Calculated properties

PdNiSn2 (space group No. 164)
functional: optB86b-vdW
remark: doubtful: it includes the strain energy of another functional's geometry
formation energy: -0.41 eV per atom

GeSi7 (space group P1), Al substituting for Si (site 6 of 14), 1 in 28
functional: HSE06
remark: doubtful: it includes the strain energy of another functional's geometry
energy of substitution: 1.09 eV

Co4GaSe8 (space group No. 119)
functional: optPBE-vdW
average DOS within approximately ±0.4 eV of the Fermi level: 0.607 states/eV per atom

delafossite AgInO2 (space group R-3m), Bi substituting for Ag, 1 in 7
functional: MS0
remark: doubtful: differences from other cells or methods may come from unequal k-meshes, smearings or other settings
maximum spin magnetic moment on a single atom: 0.501 Bohr magnetons